crystal, symmetry, case, theory, result
ordered WGe₀.₇₅Si₁.₂₅, "Cm, no. 8", biaxially strained by +1.2% in the (010) plane, DFT-LDA, density of states within about 0.4 eV of the Fermi energy 0.192 states/eV per atom
Nb₃MnSi₂Sn₂, "P-6m2, no. 187", -, HSE06 hybrid DFT, density of states within about 0.4 eV of the Fermi energy 0.322 states/eV per atom; electron spin polarization in an energy window around EF -1.16 %; largest local spin magnetic moment μ_spin 3.634 Bohr magnetons
Zr₅MnSb₃, "P6₃/mcm, no. 193", NSP calculation, MS-B86bl, density of states within about 0.4 eV of the Fermi energy 0.745 states/eV per atom
Ba₂TiRuO₆, "P4/mmm, no. 123", "P4/mmm ordering, 33% unlike pairs", GAM, density of states within about 0.4 eV of the Fermi energy 0.389 states/eV per atom
SrCu₂O₃, "Pmmn, no. 59", under uniaxial strain of -3% in the [001] direction, r2SCAN meta-GGA, density of states within about 0.4 eV of the Fermi energy 0.294 states/eV per atom
TaWSSe₃, "P-3m1, no. 164", -, rVV10, density of states within about 0.4 eV of the Fermi energy 0.347 states/eV per atom; Voigt–Reuss–Hill shear modulus 27.18 GPa; Hill-averaged Young's modulus 69.29 GPa; single-crystal elastic constant C11 165.2 GPa; single-crystal elastic constant C12 50.45 GPa; single-crystal elastic constant C13 11.65 GPa
In₃Al₃P₅Sb, "P3m1, no. 156", biaxially strained by +3% in the (10-10) plane, r2SCAN+D3(BJ), density of states within about 0.4 eV of the Fermi energy 0.083 states/eV per atom
SrCa₃Pt₂Pd, "R3m, no. 160", "R3m ordering, 50% unlike pairs", r2SCAN meta-GGA, density of states within about 0.4 eV of the Fermi energy 0.304 states/eV per atom